Computed values

| Crystal | Symmetry | Case | Theory | Result |
|---|---|---|---|---|
| Co4CuAgAl4 | Pm | - | DFT-PBEsol | crystallographic density D$_x$ 6.827 g cm⁻³; average nearest-neighbour interatomic distance 2.472 angstrom; a-axis length 4.638 angstrom; length of lattice vector b 2.697 angstrom; lattice constant c 10.12 angstrom; lattice angle β of the conventional cell 98.02 degrees |
| ordered Ga$_{0.75}$Al$_{0.25}$N | R3m | -1.6% uniaxial strain parallel to [11$\bar{2}$0] | DFT-r2SCAN | E(ε) − E(0) 2.814 meV/atom; tension-positive uniaxial stress -5.101 GPa |
| Ca$_2$SnF$_8$ | C2/m | - | RS-DDH | calculated E$_g$^dir 10.13 eV |
| La$_3$P$_2$Te | Immm | - | DFT-PBEsol | V/N 28.6 Å3/atom |